| Crystal | Case | Functional | Remark | Result |
|---|---|---|---|---|
| (0001) LaF3 surface | reaction La* + 3 F* + CH4(g) → La vacancy + LaF2(CH3)(g) + HF(g) at a top La atom (originally bonded to 9 F), lateral cell area of 1.33 nm² | rev-vdW-DF2//r²SCAN+rVV10 | r2SCAN+rVV10 missed its lab check on which materials etch | overall reaction energy per atom removed 8.14 eV |
| amorphous Ta2O5 surface with an OH density of 4.7 nm⁻² | reaction O-H* + MoO2(acac)2 → O-MoO(OH)(acac)2* (MoO2(acac)2 = bis(acetylacetonato)dioxomolybdenum), A = 1.27 nm², P = 10 Pa | transition-state theory on rev-vdW-DF2//r²SCAN+rVV10 | this method missed its lab check on sticking probabilities; one patch of a glass that a learned potential made; the product can fall back, so it assumes a further step that takes 1 s; the slab has a lower form; with estimated vibrations | base-10 logarithm of the per-site net rate in s⁻¹ at 150 °C, assuming no competing reactions -10.3; base-10 logarithm of the per-site net rate in s⁻¹ at 250 °C, assuming no competing reactions -10.9; base-10 logarithm of the per-site net rate in s⁻¹ at 350 °C, assuming no competing reactions -12.1; base-10 logarithm of the per-site net rate in s⁻¹ at 450 °C, assuming no competing reactions -12.9 |
| gas-phase oxidative addition MoCp(CO)(NO) + HI → MoHCpI(CO)(NO) | - | ωB97X-V | - | Hirshfeld charge of Mo in the first reactant 0.43 e |
| H-terminated Si(100)-(2×1) (one H per dimer atom) | F atom (in F2S; bonded to S; one of 2 alike) of reacted SF4 (split into F2S (on Si) and 2 × F (on Si)), adsorbate coverage of 0.85 per nm² | PBEsol ΔSCF on r²SCAN+rVV10 geometries | its lab check passed, but had no case like this; other products may be lower | F 1s core ionization energy (relative to the vacuum level of the surface with no adsorbate, calibrated using one experimental peak) 689.30 eV |
| alpha-alumina | Cr(Al), M_tot = 1 μ_B at q = +2, M_tot = 2 μ_B at q = +1 | DFT-r2SCAN | such energies were too low in their lab check | vertical transition energy for radiative electron capture, initial charge state +2 6.11 eV; vertical optical transition energy for hole ionization at q = +2 1.04 eV |
| bare monoclinic HfO2(-111) | one impact of a neutral 50 eV Ar atom, incident along the normal, on a line that passes 0.80 Å from O 1.2 Å below the top and 1.59 Å from Hf 1.2 Å below the top, slab at 0 K, depths below the host's highest atom, negative above it | r²SCAN molecular dynamics | one trajectory, not a mean | kinetic energy carried by the projectile 0.8 fs into the trajectory 50.03 eV; kinetic energy carried by the projectile 5 fs into the trajectory 50.05 eV; kinetic energy carried by the projectile 9.2 fs into the trajectory 49.89 eV; kinetic energy carried by the projectile 13.4 fs into the trajectory 48.58 eV; kinetic energy carried by the projectile 17.7 fs into the trajectory 41.78 eV; kinetic energy carried by the projectile 22.7 fs into the trajectory 24.04 eV |
| decomposition of adsorbed CCHC to adsorbed CHC and adsorbed atomic carbon on the Rh(111) surface | - | harmonic transition-state theory on optB88-vdW//rev-vdW-DF2 | the same calculation in rev-vdW-DF2 missed its lab check on barriers | log10(kf/s⁻¹) at 200 °C 2.2; log10(kf/s⁻¹) at 300 °C 4.2; log10(kf/s⁻¹) at 400 °C 5.6; log10 of the backward rate constant in site⁻¹ s⁻¹ at 300 °C and unit coverages 3.6 |
| shorted FeCAP made of (111)-oriented Pca21 ZrO2 and (0001)-oriented, tungsten-terminated WN electrodes | 6 cation monolayers, single-domain state, abrupt contacts to NiAs-type WN strained onto the film, P defined relative to centrosymmetric cubic fluorite | spin-polarized r²SCAN+rVV10 on geometries relaxed without spin | the same calculation in HSE06 missed its lab check | electron barrier height for polarization directed away from the interface 1.20 eV; electron Schottky barrier height with polarization pointing toward the interface 1.78 eV; depth of the valence-band maximum below the electrode Fermi level (P away from the interface) 3.17 eV; Schottky barrier for holes ΦBp (P toward the contact) 2.60 eV |
| rock salt AlN with Cr on 8.33% of the cation sites | stress-free, one quasi-random Al44Cr4N48 cell | DFT-PBEsol | the same calculation in r2SCAN+rVV10 missed its lab check; an electronic state is unsure | energy difference from the wurtzite phase, E − E_wurtzite 70.9 meV per formula unit |
| amorphous InGaZnO4 of low density (5.53 g/cm³) | O atom (bonded to 2 Ga and 1 Zn; 3.26 Å from the defect) at interstitial H (charge -1; as a hydroxyl; nearest metals Ga at 2.3 Å, Zn at 2.6 Å, In at 2.8 Å, In at 2.8 Å and Zn at 2.9 Å) | HSE06 on r²SCAN geometries | such values missed their lab check; a learned potential made the glass; it may ionize in a larger cell; metals trap two of the electrons, and in HSE06 such forms are almost never as stable as charge +1; includes a lasting rearrangement of the glass | ¹⁷O quadrupolar coupling constant C_Q 5.62 MHz |
| amorphous SiO2 with 4.1 OH per nm² | reaction [C6H4N3]* + Ru(tmm)(CO)3 → [C6H4N3]Ru(tmm)(CO)2* + CO (Ru(tmm)(CO)3 = tricarbonyl(trimethylenemethane)ruthenium) at a full inhibitor layer of benzotriazole (bound by benzotriazole + OH* → C6H4N3* + H2O; 2.1 per nm²), 1.45 nm² cell | rev-vdW-DF2//r²SCAN+rVV10 | not checked against measurements; one patch of a glass that a learned potential made; the separated products may be too high; the slab has a lower form | reaction energy between isolated reactants and isolated products 0.52 eV |
| dissociation of adsorbed BN into adsorbed B and N on Si-terminated tetragonal MoSi2(112) | - | harmonic transition-state theory on r²SCAN+rVV10//rev-vdW-DF2 | the same calculation in rev-vdW-DF2 missed its lab check on barriers; the surface itself rearranges; an adsorbed atom has sunk below the surface | log10 of the backward rate constant in site⁻¹ s⁻¹ at 300 °C and unit coverages -1.1 |